First-principles data

compound & case & theory & remark & bond dissociation energy at 0 K [eV] \\
\hline
SeOBr → SeBr + O (gas phase) & - & ωB97M-V//ωB97X-D3(BJ) & not checked against measurements & 3.74 \\
the gas-phase dissociation NEtMe2 → (CH3)2NCHCH3 + H & parent molecule: ethyldimethylamine & ωB97M-V//ωB97X-D3(BJ) & not checked against measurements & 3.84 \\
gas-phase dissociation dmamp → (CH3)2NCH2C(CH3)2 + O & parent molecule: 1-dimethylamino-2-methyl-2-propoxyl radical & r2SCAN-D4//ωB97X-D3(BJ) & not checked against measurements & 4.08 \\
the gas-phase dissociation Ge(OEt)3 → Ge(OEt)2 + OEt & - & B2GP-PLYP-D3(BJ)//ωB97X-D3(BJ) & not checked against measurements; a structure keeps a stray imaginary mode & 1.53 \\
the gas-phase dissociation Ni(CO)3(py) → Ni(CO)2(py) + CO & py: pyridine & r2SCAN-D4//ωB97X-D3(BJ) & not checked against measurements & 1.35 \\
gas-phase dissociation WMe4 → WMe3 + CH3 & - & ωB97M-V//ωB97X-D3(BJ) & not checked against measurements & 3.00 \\
the gas-phase dissociation ZrF2(NH2) → ZrF2 + NH2 & - & ωB97M-V//ωB97X-D3(BJ) & not checked against measurements; a ground state's spin is unsure & 4.62 \\
the gas-phase dissociation CdMe → Cd + CH3 & - & r2SCAN-D4//ωB97X-D3(BJ) & not checked against measurements & 0.43 \\
RuO2Br → RuO2 + Br (gas phase) & - & B2GP-PLYP-D3(BJ)//ωB97X-D3(BJ) & not checked against measurements & 2.98 \\
gas-phase dissociation SnCl3(OPh) → SnCl3 + OPh & - & ωB97M-V//ωB97X-D3(BJ) & not checked against measurements & 2.32 \\
gas-phase dissociation ZnMe2 → ZnMe + CH3 & - & ωB97M-V//ωB97X-D3(BJ) & not checked against measurements & 3.18 \\
the gas-phase dissociation MnO3Cl → MnO2Cl + O & - & ωB97M-V//ωB97X-D3(BJ) & not checked against measurements; unsure, as CCSD(T) disagrees; the double hybrid and the other functionals disagree; a ground state's spin is unsure & 2.48 \\
gas-phase dissociation Ir(MeCp)(CO) → Ir(MeCp) + CO & - & ωB97M-V//ωB97X-D3(BJ) & not checked against measurements; far from the other functionals; a ground state's spin is unsure & 2.82 \\
the gas-phase dissociation CH3CF2CH3 → CH3CF2 + CH3 & parent molecule: 2,2-difluoropropane & CCSD(T)//ωB97X-D3(BJ) & not checked against measurements & 4.08 \\
gas-phase dissociation cyclohexene → C6H9 (SMILES [CH]1C=CCCC1) + H & - & B2GP-PLYP-D3(BJ)//ωB97X-D3(BJ) & not checked against measurements & 3.49 \\
AlClBr2 → AlClBr + Br (gas phase) & - & ωB97M-V//ωB97X-D3(BJ) & not checked against measurements & 4.20 \\
gas-phase dissociation SiH(NMe2)3 → Si(NMe2)3 + H & - & ωB97M-V//ωB97X-D3(BJ) & not checked against measurements & 4.05 \\
TiCl2(NH2)2 → TiCl(NH2)2 + Cl (gas phase) & - & r2SCAN-D4//ωB97X-D3(BJ) & not checked against measurements & 4.49 \\
gas-phase HI homolysis to I and H & - & r2SCAN-D4//ωB97X-D3(BJ) & not checked against measurements & 2.98 \\
the gas-phase dissociation GeF(NH2)3 → GeF(NH2)2 + NH2 & - & PBE0-D3(BJ)//ωB97X-D3(BJ) & not checked against measurements & 3.66 \\
the gas-phase dissociation RuS → Ru + S & - & B2GP-PLYP-D3(BJ)//ωB97X-D3(BJ) & not checked against measurements; an atom's spin-orbit lowering may be too small & 4.08 \\
gas-phase dissociation MoCp(allyl) → Mo(allyl) + Cp & - & PBE0-D3(BJ)//ωB97X-D3(BJ) & not checked against measurements; a ground state's spin is unsure & 4.10 \\
gas-phase dissociation MnMe(CO)4 → Mn(CO)4 + CH3 & - & PBE0-D3(BJ)//ωB97X-D3(BJ) & not checked against measurements; a ground state's spin is unsure & 2.05 \\
gas-phase dissociation BCl(OEt) → BCl + OEt & - & CCSD(T)//ωB97X-D3(BJ) & not checked against measurements; a structure keeps a stray imaginary mode & 4.03 \\
vapor-phase GaCl(AsH3) splitting into neutral GaCl and AsH3 fragments & - & B2GP-PLYP-D3(BJ)//ωB97X-D3(BJ) & not checked against measurements & 0.16 \\
gas-phase dissociation disilazane → NSi2H6 + H & - & PBE0-D3(BJ)//ωB97X-D3(BJ) & not checked against measurements & 4.51 \\
the gas-phase dissociation Rh(allyl)3 → Rh(allyl)2 + allyl & - & PBE0-D3(BJ)//ωB97X-D3(BJ) & not checked against measurements & 1.96 \\
the gas-phase dissociation Se(SiH3)2 → Se(SiH3) + SiH3 & - & r2SCAN-D4//ωB97X-D3(BJ) & not checked against measurements & 3.12 \\
gas-phase dissociation SiH3(OPh) → SiH2(OPh) + H & - & r2SCAN-D4//ωB97X-D3(BJ) & not checked against measurements & 3.73 \\
gas-phase dissociation styrene → C8H7 (SMILES [CH]=Cc1ccccc1) + H & - & B2GP-PLYP-D3(BJ)//ωB97X-D3(BJ) & not checked against measurements & 4.71 \\
HfOI2 → HfOI + I (gas phase) & - & CCSD(T)//ωB97X-D3(BJ) & not checked against measurements & 3.57 \\
BeI2 → BeI + I (gas phase) & - & r2SCAN-D4//ωB97X-D3(BJ) & not checked against measurements & 3.89 \\